HSE06 hybrid DFT gives a Ge-for-N substitution in aluminum nitride (AlN) (total spin moment of 1 μB in the 0 charge state and 0 μB in the -1 charge state) a (0/1−) charge transition level above the VBM of 2.95 eV and a (0/1−) charge transition level below the CBM of 2.64 eV.